We ran GGA-PBEsol on Hf3CrSc3N8 (space group R-3m, No. 166) and found that its heat of formation is -1.74 eV/atom.
When SnZn2Fe3 (space group P-3m1, No. 164) is calculated with GGA-PBEsol, the heat of formation is 0.16 eV/atom.